Q: What does DFT-PBEsol give for BeZn3S4 (P3m1) (-1% biaxial strain in the (11-20) plane)?
A: The hole conductivity effective mass (directional harmonic mean) is 0.517 m_0, the energy difference ΔE with respect to the unstrained lattice is 1.958 meV per atom and the average in-plane normal stress (+ tensile, − compressive) is -1.584 GPa.

Task: estimate the PBE+D3 result for ordered Ga<sub>0.5</sub>Al<sub>0.5</sub>Sb (P3m1).
Answer: theoretical band gap 0.33 eV